Task: estimate the r2SCAN result for SrPdPtGa₅ (Imm2).
Answer: average Bader volume of Sr 18.9 Å3, average Bader volume of Pd 21.6 Å3, average Bader volume of Pt 24.7 Å3 and average Bader volume of Ga 17.1 Å3

Q: What does r2SCAN give for BaAg₂AuZn (Imm2)?
A: The ρλ figure of merit along the worst transport axis is 17.4 ×10⁻¹⁶ Ω m².

Q: What does HSE06 give for Cs4CaHg3F12 (Im-3m)?
A: The calculated VBM–CBM gap is 3.2 eV.

Q: What does r2SCAN give for Ta₂V₃Si₄ (P2₁/c)?
A: The principal component of the electric field gradient at the tantalum site is 4.87 ×10²¹ V/m², the η of the EFG at Ta is 0.58, the magnitude of the Ta quadrupole coupling constant is 373 MHz and the Ta NQR frequency ν_NQR (highest line) is 77.2 MHz.

Task: estimate the r2SCAN result for GaSn₅ (Cmmm).
Answer: reflectance dip wavelength 740 nm and reflectance at the local minimum of the reflection spectrum 80 %

Task: estimate the r2SCAN result for Ca₂Cu₄GaGe₃ (P4̄m2).
Answer: 4s-projected electron count per Ge site in the occupied bands 1.6, barycentre of the filled part of the Ge 4s band referenced to the Fermi energy -8.69 eV, 4p-projected electron count per Ge site in the occupied bands 3.5 and barycentre of the filled part of the Ge 4p band referenced to the Fermi energy -2.93 eV

Task: estimate the HSE06 result for Na2BaVSe4 (I-42m).
Answer: calculated minimum direct energy gap 1.57 eV

Task: estimate the r2SCAN result for Li₄PdSbO₆ (C2).
Answer: valence-band separation E_v1 − E_v2 within the VBM spin channel 1.34 eV